Computed values

1. single oxygen vacancy flanked by 2 N that substitute for 2 O, near the interface of amorphous HfO2 on amorphous In2O3, at a depth of 1.0 Å in amorphous HfO2 from interface 1: r2SCAN (remark: one site in one model; one charge is only metastable; involves a charge at which two N have bonded as N2 or its anion; the defect moves or rebonds away from this site; includes a wider rearrangement of the stack; the same calculation in HSE06 missed its lab check) transition level above valence band of amorphous In2O3 (+3/+2) 1.39 eV, transition level above valence band of amorphous In2O3 (+2/+1) 2.96 eV, transition level above valence band of amorphous In2O3 (+2/0) 2.26 eV